Σ93 (825)[11-2] symmetric tilt grain boundary in fcc Rh / r²SCAN / minimum Rh–Rh separation: 2.37 angstrom
Rh5Si3 (Pbam) / rev-vdW-DF2 / nearest-neighbour Rh-Rh distance: 2.785 angstrom / minimum Rh-Si distance: 2.348 angstrom / nearest-neighbour Si-Si distance: 3.312 angstrom